Computed values

With r²SCAN+rVV10, we obtain for monoclinic (P21/c) HfO2 with N on 3.12% of the anion sites and F on 3.12% of the anion sites (stress-free, Hf32O60N2F2 cell) (remark: not checked against measurements) an energy relative to the polar Pca21 phase of -51.4 meV per formula unit.
With r²SCAN+rVV10, we obtain for Sr/Ta co-doped tetragonal Hf0.5Zr0.5O2 (P42/nmc) with 6.25% Sr and 12.5% Ta on the cation sites (zero stress, one Hf13Zr13Ta4Sr2O64 special quasirandom structure (SQS)) (remark: this method missed its lab check; the tetragonal cell is distorted, and is tetragonal only on average) an energy relative to the polar Pca21 phase of 3.4 meV per formula unit.
Calculations on antipolar Pbca-Hf0.5Zr0.5O2 with 3.12% of the host cations replaced by aluminum and 3.12% by phosphorus (zero stress, one Hf15Zr15AlPO64 special quasirandom structure (SQS)) with HSE06 on r²SCAN+rVV10 geometries (remark: not checked against measurements) yield an energy relative to the polar Pca21 phase of 9.1 meV per formula unit.
With HSE06 on r²SCAN+rVV10 geometries, we obtain for P21/c Hf0.75Zr0.25O2 with 6.25% of the cations replaced by Ge (zero stress, one Hf23Zr7Ge2O64 special quasirandom structure (SQS)) (remark: not checked against measurements) an energy relative to the polar Pca21 phase of -62.0 meV per formula unit.
With DFT (LDA), we obtain for ZrO2 in the monoclinic P21/c phase, anion-doped with Se on 6.25% of anion sites (Zr32O60Se4 cell at its equilibrium lattice parameters) (remark: not checked against measurements) an energy relative to the polar Pca21 phase of -53.6 meV per formula unit.